Simulation summary

At the PBE+D3(BJ) level, Zn3In2S6 in P3m1 (+3.6% biaxial strain in the (0001) plane, other dimensions held) shows a lowest optical phonon at the zone centre (negative if imaginary) of 31.44 cm⁻¹. At the MS2 level, ScBN$_{2}$ in P4/mmm, no. 123 shows a mean Fermi velocity of 4.385 10⁵ m/s.